First-principles data

H/Ge(100)-(2×1) (1 ML, one H per dimer atom), C atom (in C2H6Ga; bonded to 3 H and Ga; one of 2 alike) of reacted GaMe3 (split into C2H6Ga (on Ge) and CH3 (on Ge)), surface coverage 0.78 nm⁻²
functional: PBEsol ΔSCF on r2SCAN+rVV10 geometries
remark: its lab check passed, but had no case like this; other products may be lower
binding energy Eb of the carbon 1s level with respect to the vacuum level of the surface without adsorbates (calibrated to one measured line): 288.64 eV

bare (110)-oriented GaSb substrate, etch step CH2F2(g) → CH2F (on 1 Sb) + F (on 1 Ga) (CH2F2 breaking its C-F bond), 1.58 nm² supercell
functional: transition-state theory on HSE06-D3(BJ)//r2SCAN+rVV10
remark: not checked against measurements
log10 of the elementary-step rate per free surface site in s⁻¹ from the gas at p = 1 Torr and T = 25 °C: -10.4
log10 of the elementary-step rate per free surface site in s⁻¹ from the gas at p = 1 Torr and T = 250 °C: -5.1
log10 of the elementary-step rate per free surface site in s⁻¹ from the gas at p = 1 Torr and T = 600 °C: -2.0
log10 of the rate constant in s⁻¹ for reaction from the adsorbed state at 25 °C: -4.3
log10 of the rate constant in s⁻¹ for reaction from the adsorbed state at 250 °C: 2.7
log10 of the rate constant in s⁻¹ for reaction from the adsorbed state at 600 °C: 6.5

Si(100)-2×1 fully terminated by H–Si–Si–H dimers, reaction Si-H* + B(OEt)3 → Si-B(OEt)2* + EtOH (ligand exchange on a hydrogen-ended surface), 1.18 nm² surface cell
functional: transition-state theory on HSE06-D3(BJ)//r2SCAN+rVV10
remark: not checked against measurements
log10 of the rate constant (s⁻¹) for reaction from the adsorbed state at 100 °C: -12.3
log10 of the rate constant (s⁻¹) for reaction from the adsorbed state at 200 °C: -6.9
log10 of the rate constant (s⁻¹) for reaction from the adsorbed state at 300 °C: -3.4
log10 of the rate constant (s⁻¹) for reaction from the adsorbed state at 400 °C: -1.0

H3O⁺-assisted hydrolysis of Sc(OH)F(H2O)–NHSc(OH)2(H2O) (a cluster mimicking ScN) at the Sc–N bond in water, hydrolysis in 1 M etchant with 3 extra explicit solvent waters
functional: ωB97M-V/C-PCM//B3LYP-D4
remark: this method missed its lab check; the change with temperature is unreliable; the metal has fewer neighbors than in many solids, so may react far more easily than its film; the metal may hold too few waters; ωB97M-V's barriers on metals are below measured ones; forms with a further bridge, which can be much lower, were left out
log₁₀(k_TST/s⁻¹) per bond (80 °C, [etchant] = 1 M): 3.9
log₁₀(k_TST/s⁻¹) per bond (160 °C, [etchant] = 1 M): 5.4

non-crystalline In-Ga oxide of metal composition In:Ga = 1:5, O atom (neighbours Ga at 1.89 Å (which has 4 O), Ga at 1.92 Å (4 O), In at 2.25 Å (5 O), In at 2.53 Å (5 O); 2.51 Å from the defect) at an O vacancy (charge +2; the missing O was bonded to 1 In and 3 Ga; nearest metals In at 2.0 Å, Ga at 2.2 Å, Ga at 2.4 Å, Ga at 2.8 Å and Ga at 3.3 Å)
functional: r2SCAN with a full core hole
remark: such values missed their lab check; a learned potential made the glass; includes a lasting rearrangement of the glass
O K-edge XANES onset shift (same atom, with defect minus without): 0.17 eV
O K-edge absorption centroid shift relative to the same atom without the defect: -0.30 eV

amorphous Hf2Si2O5N2 network, one H2 molecule, most stable site in a single supercell, center 2.54 Å from the nearest unperturbed host atom, shortest guest–host distance d(H–N) = 2.41 Å, static
functional: r2SCAN+rVV10
remark: a learned potential made the glass
highest harmonic eigenfrequency of the guest with the glass immobilised: 4190 cm⁻¹
2nd highest harmonic normal-mode frequency of the gas species with the glass network fixed: 710 cm⁻¹
3rd highest guest harmonic frequency in the frozen-host approximation: 500 cm⁻¹
4th largest harmonic wavenumber of the guest species with the host immobilized: 430 cm⁻¹
5th largest harmonic wavenumber of the guest species with the host immobilized: 340 cm⁻¹
6th largest harmonic wavenumber of the guest species with the host immobilized: 200 cm⁻¹

Si vacancy with added H near the interface of SiO2 on Si0.75Ge0.25(001) strained to Si, Si0.75Ge0.25 side of interface 1, d = 0.9 Å
functional: HSE
remark: one site in one model; the passivant doesn't stay bonded at the defect; the defect moves or rebonds away from this site
M_tot (spin) for charge state -1: 0.00 μ_B
minimum bond length at the H atom (H–Si bond), charge state -1: 1.477 Å
IAO atomic charge of H for the defect in charge state -1: -0.08 e

MoBr4 on Al/Mo(110) at an Al precoverage of 14.3 atoms/nm², 1.12 nm² surface supercell
functional: r2SCAN+rVV10//rev-vdW-DF2
remark: the same calculation in rev-vdW-DF2 missed its lab check on clean surfaces; it may split as it lands
adsorption energy (negative values indicate binding): -3.91 eV

rutile (TiO2), Ru_Ti center, total magnetic moment 2 μB for q = +2 and 3 μB for q = +1
functional: r²SCAN
remark: depends on the cell's size; such values missed their lab check
effective vibrational energy ħΩ of the charge +2 state along the +2/+1 configuration coordinate: 32 meV
Franck–Condon shift dFC in charge state +1, from the geometry of charge state +2: 0.61 eV
Huang–Rhys factor S for relaxation in charge state +1 from the geometry of charge state +2: 13
effective vibrational energy ħΩ of the charge +1 state along the +2/+1 configuration coordinate: 36 meV
FWHM at 0 K of the luminescence from electron capture by a centre of charge +2: 0.46 eV

amorphous Al2O3 with 7.2 F per nm², Si atom (in Cl2HSi; bonded to H and 2 Cl, and to O of the surface) of reacted SiHCl3 (split into Cl2HSi (on O) and Cl (on Al)), coverage 0.90 per nm²
functional: PBEsol ΔSCF on r2SCAN+rVV10 geometries
remark: not checked against measurements; one small patch, and a learned potential made the glass; the surface is metastable, as it has a lower form; other products may be lower
Si 2p3/2 XPS chemical shift with respect to Si bound to H and 3 Cl in gas-phase SiHCl3: -0.54 eV

the reaction Al(C2H5)2F* → Al(C2H5)F* + C2H5* on Al-terminated Ni2Al3(10-11)
functional: RPBE//rev-vdW-DF2
ETS − EIS, with the adsorbed reactant as initial state: 0.41 eV
transition-state energy referenced to the vapour-phase reactant: -0.62 eV

amorphous phase of In-Ga-Zn-O with 3:1:1 cation stoichiometry, Ga atom (bonded to 5 O; 3.69 Å from the defect) at an O vacancy holding two H (charge 0; as two H on metals; the missing O was bonded to 4 In; nearest metals In at 2.1 Å, In at 2.2 Å, In at 2.4 Å, In at 2.6 Å and In at 3.8 Å)
functional: HSE06 on r2SCAN geometries
remark: such values missed their lab check; a learned potential made the glass; the structure isn't a minimum in HSE06
⁷¹Ga quadrupolar coupling constant C_Q: 11.3 MHz

amorphous InGaZnO4 network, reaction Ga-O + NH3 → Ga-NH2 + H-O of one molecule with one Ga-O bond, attack on Ga with 5 O ligands, at one bond of length 2 Å selected for a low TS, leaving O attached to 2 Ga and 2 In at 93°, 100° and 121° relative to the bond
functional: rev-vdW-DF2 on r2SCAN+rVV10 geometries
remark: barely checked against measurements; a learned potential made the glass; other bonds change too; probably about 0.2 eV too low, to judge by coupled cluster on molecules; the search is unsure in glasses with a metal; includes the molecule's move from another atom, where it may react more easily; the attacked bond doesn't fully break
barrier height from the molecule's lowest-energy configuration adjacent to the bond: 1.11 eV

near-interface Si vacancy, SiO2 on relaxed (001) Si0.25Ge0.75, 2.4 Å deep in Si0.25Ge0.75 from interface 1, site coordinated by 2 Ge and 2 Si
functional: HSE
remark: one site in one model; this method missed its lab check
isotropic hyperfine coupling constant A_iso of the 73Ge nucleus with the most spin density, charge state -1: -127.5 MHz

perovskite BaZrO3:Al,F (1 Al_Zr + 1 F_O per 8 f.u.), most stable configuration found, fully relaxed, P4 symmetry, pseudocubic a ≤ b ≤ c
functional: PBEsol on r2SCAN+rVV10 geometries
remark: this method missed its lab check; its symmetry isn't settled
aa component of the electronic dielectric tensor: 4.78
ε∞ along b: 4.78
optical-frequency dielectric constant for E ∥ c: 4.75

ZrF4 in amorphous form, ligand transfer F* + SiHCl(CH3)2 → Cl* + SiHF(CH3)2, which hands Cl to a top Zr atom (originally bonded to 6 F), surface unit cell of 1.39 nm²
functional: transition-state theory on RPBE//r2SCAN+rVV10
remark: r2SCAN+rVV10 missed its lab check on barriers; one site of one small amorphous model
log10 of the gas-surface reaction rate per open site in s⁻¹ at 1 Torr and 150 °C, gas phase as the initial state: -11.8
log10 of the gas-surface reaction rate per open site in s⁻¹ at 1 Torr and 250 °C, gas phase as the initial state: -9.5
log10 of the gas-surface reaction rate per open site in s⁻¹ at 1 Torr and 350 °C, gas phase as the initial state: -7.9